Simulation summary

[harmonic transition-state theory on RPBE//rev-vdW-DF2] reaction Ru(EtCp)(dmpd)* → Ru(cyclo[C(CH2CH2)CHCHCHCH])(dmpd)* + H* on Ru(10-11), dmpd: 2,4-dimethylpentadienyl (remark: an adsorbate's ring lies on the surface, and has nearly left its metal): log10 of the reverse reaction rate per site in s⁻¹ at unit coverages and 300 °C = -17.7
[HSE06 on r2SCAN+rVV10 geometries] V-substituted 2H-MoTe₂ (P63/mmc, 12.5% of the Mo sublattice, 1.6×10²¹ dopants/cm³), bulk layered crystal, periodic array of neutral dopants, at the undoped r2SCAN+rVV10 lattice, no spin-orbit coupling (remark: not checked against measurements): K conduction valley energy referenced to the CBM in the undoped host = 0.175 eV, doping-induced change in the K conduction-valley energy relative to the CBM = -0.024 eV, E_v − E_v,K (undoped host) = 0.054 eV
[HSE] near-interface C_O plus H in an a-Al₂O₃/a-InGa₃Zn₂O₈ stack, 5.9 Å into the amorphous InGa3Zn2O8 from interface 1 (remark: one site in one model): net spin moment, q = +3 = 0.00 μB
[r2SCAN+rVV10] one W adatom at the A step of Hf(0001), the step with a square microfacet (remark: this method missed its lab check on barriers; the adatom is metastable, as it's lower once it enters or rearranges the surface; it may sink or react before it hops; the slab's magnetism may be an artefact): hop barrier on the terrace at the top of the step = 0.171 eV, migration barrier along the step bottom, by hopping = 1.045 eV
[r2SCAN+rVV10] bare, unpassivated (-111) surface of the monoclinic polymorph of ZrO₂, Si atom (bonded to 3 H and N; one of 2 alike) of intact adsorbed trisilylamine, coverage 0.75 per nm² (remark: at best metastable, as a reacted form is lower): minimum Si–H bond length = 1.48 Å, length of the longest silicon–hydrogen bond = 1.49 Å, silicon–nitrogen bond length = 1.76 Å, perpendicular height above the outermost heavy atom of the adsorbate-free substrate = 2.4 Å
[HSE] α-quartz SiO2 (space group P3221), C on Si's site next to Hf on Si's site, in its lowest form at each charge (remark: not checked against measurements): ε(+/0) − E_v = 1.21 eV, shift per unit pressure of the (+1/0) defect level measured from the valence band edge, E_T − E_V = -135 meV/GPa, shift per unit pressure of the (+1/0) trap depth measured from the conduction band edge, E_C − E_T = 240 meV/GPa
[DD-r2SCAN] monoclinic HfO₂ (space group P2₁/c), N-Ba pair (NO–BaHf), in its lowest form at each charge (remark: not checked against measurements): ε(3+/2+) − E_v = 1.50 eV, shift per unit pressure of the (+3/+2) defect level measured from the valence band edge, E_T − E_V = -11 meV/GPa, shift per unit pressure of the (+3/+2) trap depth measured from the conduction band edge, E_C − E_T = 18 meV/GPa
[GGA-PBEsol] NH₂/H-terminated GaN(10-10) (one NH₂ on each surface Ga, one H on each surface N), band of the Ga-N stretch of NH2 bonded to Ga (one mode per cell) at the reacting site after the step N-H* + SiMe3(NMe2) → N-SiMe3* + HNMe2, 1.0 nm² cell (remark: another conformer than in r2SCAN+rVV10; the product may have lower forms): mean internuclear distance r of the bonds taking part in the stretch = 1.890 Å
[r2SCAN on HSE06 geometries] h-BN, vacancy-C pair (VN–CB), at the measured lattice, charge -1, spin 1/2, about C1 symmetry, nucleus: C with 2 B at 1.55 to 1.71 Å and 1 N at 1.60 Å, part of the defect and with the most spin (remark: this charge is never the stable one): integrated spin magnetization in the atom's Voronoi volume = 0.624 electrons
[r2SCAN on HSE06 geometries] wurtzite AlN, Os replacing Al (OsAl), charge -2, spin 3/2, about C3v symmetry, nucleus: N with 4 Al at 1.87 to 1.91 Å, 3.51 Å from the atom with the most spin, mean of 6 alike: ¹⁴N quadrupole coupling constant e²qQ/h = -0.10 MHz, integrated spin magnetization in the atom's Voronoi volume = 0.021 electrons
[HSE06 on r2SCAN+rVV10 geometries] anion-substituted WZ AlN ([As] = 2.08% of anions), stress-free, Al48N47As cell, uniform polarization reversal through the layered hexagonal structure: calculated band-gap energy (at the transition state) = 4.2 eV
[RPBE ΔSCF on r2SCAN+rVV10 geometries] bare Rh(111), surface Rh atom (bonded to 9 Rh, and to W of the adsorbate; 0.1 Å below the adsorbate-free surface's top heavy atom) beside intact adsorbed WCl5, coverage 1.01 per nm² (remark: its lab check passed, but had no case like this; includes a rearrangement of the slab; may be in another magnetic state; at best metastable, as a reacted form is lower): binding energy of the Rh 3d5/2 photoemission line (zero at the Fermi level, calibrated using one measured line) = 307.04 eV, Rh 3d5/2 chemical shift referenced to the substrate's own Rh 3d5/2 line = -0.18 eV
[HSE] near-interface In vacancy in Al₂O₃/In₀.₅Ga₀.₅As(110), 7.0 Å into the In0.5Ga0.5As from interface 2, the lower (110) face of In0.5Ga0.5As against Al2O3, at a site bonded to 4 As (remark: one site in one model; the defect moves or rebonds away from this site; this method missed its lab check): isotropic 69Ga hyperfine parameter at the most spin-polarized atom in charge state +2 = 1714.0 MHz
[HSE] interstitial O near the interface of orthorhombic Hf0.5Zr0.5O2(100) on amorphous SiO2, 0.5 Å into the amorphous SiO2 from interface 2, bonded to 1 O + 1 Zr at charge 0, bonded to 1 Hf + 1 Si + 1 Zr at charge -2 (remark: one site in one model; the defect moves or rebonds away from this site): net spin moment, q = -1 = 1 μB, d(O–Si), shortest bond of the O atom, q = -1 = 1.593 Å, intrinsic atomic orbital (IAO) partial charge of O in charge state -1 = -0.90 e, highest Hirshfeld atomic spin density, on O, q = -1 = 0.79 μB
[GGA-PBEsol] Co₂Si (space group Pnma), anti-site disordering, long-range order parameter 0.91, where 1 is ordered and 0 random, begun with parallel moments (remark: any ferromagnetism of this host is weak, and may not be real): g(E_F), electronic density of states per atom at the Fermi level = 0.78 states/(eV atom), ΔE per atom with respect to the ideal crystal = 0.055 eV atom⁻¹
[r²SCAN] amorphous Ga-Zn mixed oxide with a molar Ga-to-Zn ratio of 5:1, O atom (bonded to 3 Ga and 1 Zn; 3.50 Å from the defect) at interstitial H (charge +1; as a hydroxyl; nearest metals Ga at 2.4 Å, Ga at 2.4 Å, Ga at 2.6 Å, Zn at 2.7 Å and Zn at 3.1 Å) (remark: not checked against measurements; a learned potential made the glass; without the cell's charged background, about 0.2 eV higher per unit of positive charge; with the core hole its sign may differ): O 1s BE shift (initial state only) vs. mean O BE of the defect-free film = 0.93 eV, initial-state O 1s core-level binding energy shift relative to the same atom in the defect-free structure = 0.19 eV
[rev-vdW-DF2] bare tetragonal SrTiO3(001), SrO-ended, ordered monolayer of the carboxylic acid C11H5F17O2 (R-COOH → RCOO* + H*, R = 1H,1H,2H,2H-perfluorodecyl, H* on a surface anion), 2.2 molecules per nm², 2 per cell (remark: this kind of calculation missed its lab check; such changes were mostly too negative): surface-dipole contribution to the work function change on coating (vacuum-level step, no band bending) = 1.60 eV
[ωB97M-V//ωB97X-D3(BJ)] reactant complex of the gas-phase abstraction Ru(C2H5)Cp(CO)2 + Br → Ru(CH3CH)Cp(CO)2 + HBr, doublet (remark: not checked against measurements): H(298 K) − ΣH(free reactants, 298 K) = -63.3 kJ/mol
[r2SCAN with HSE06 band edges] zincblende CdS, Pb replacing Cd (PbCd) (remark: spin-orbit coupling matters here, and is left out): ε(2+/+) − E_v = 0.41 eV, E_c − ε(2+/+) = 1.70 eV, ε(+/0) − E_v = 0.92 eV, E_c − ε(+/0) = 1.19 eV
[rev-vdW-DF2] reaction SiHCl3* → SiHCl2* + Cl* on Si-terminated PtSi(011) (axes b < a < c) precovered with 3.8 CH3 per nm², 1.58 nm² cell (remark: not checked against measurements): energy change of the surface reaction, each species adsorbed on its own = -1.40 eV
[HSE06 ΔSCF] HfO₂/SiO₂/Si₀.₇₅Ge₀.₂₅(001) (channel strained to Si), Si atom (bonded to 1 H at 1.48 Å, 2 Si at 2.35 Å and 1 Ge at 2.39 Å; bonded to the added H; 1.6 Å into the Si0.75Ge0.25 from the Si0.75Ge0.25/SiO2 interface at the channel's upper face) at a Si vacancy with added 2 H (charge -1; spin moment 1 μB; 2.5 Å into the Si0.75Ge0.25 from the Si0.75Ge0.25/SiO2 interface at the channel's upper face) in a stack (remark: atoms' shifts narrowly missed their lab check; one small model of the interface; the alloy is an ordered stand-in; the mean of any spin-split line; the frozen core made Si's shifts 12% too large in test molecules): ΔE_B(Si 2p) relative to the same atom in the defect-free system = -0.40 eV
[RPBE on r2SCAN geometries] B_Ti substitutional defect in amorphous TiB₂, mean over sites (remark: not checked against measurements; a learned potential made the glass; some hops don't start from their lowest state; some hops differ from the host atom's; some hops end in hardly any well; only 2 sites gave a value; sites were chosen for an easy hop of the host's atom): Q − Q_self for the vacancy hop, with Ti as the self-diffusing atom (barrier difference less binding) = -0.83 eV
[r2SCAN molecular dynamics] initially clean Mo(100) with 10.1 S atoms added per nm², recoil ejection of S from the surface, kick along the outward normal to the S atom, which has 4 S-Mo bonds to the surface and is outermost, 0.79 nm² cell at 0 K, one trajectory after a recoil of 5.7 eV: net upward shift of the sulfur atom 9.22 fs into the trajectory = 0.52 Å, net upward shift of the sulfur atom 20.33 fs into the trajectory = 1.05 Å, net upward shift of the sulfur atom 35.26 fs into the trajectory = 1.58 Å, net upward shift of the sulfur atom 52.57 fs into the trajectory = 2.01 Å, net upward shift of the sulfur atom 77.73 fs into the trajectory = 2.51 Å, net upward shift of the sulfur atom 111.7 fs into the trajectory = 3.05 Å
[r2SCAN on HSE06 geometries] θ-Al2O3 (space group C2/m), Hf on Al's site next to Mg on Al's site, charge -1, spin 1/2, on the Al site with 6 O at a mean 1.93 Å and the Al site with 6 O at a mean 1.93 Å, about C1 symmetry, nucleus: Al with 4 O at 1.75 to 1.80 Å, 3.01 Å from the atom with the most spin: ²⁷Al quadrupolar coupling constant = -5.35 MHz, integrated spin magnetization in the atom's Voronoi volume = 0.093 electrons